Calculated properties

Q: What does DFT (PBE) give for FeAg in P4/mmm (remark: doubtful: the cell and its end members may not have kept one structure)?
A: The energy of mixing from Ag and Fe in the Fm-3m structure is 311.5 meV/atom.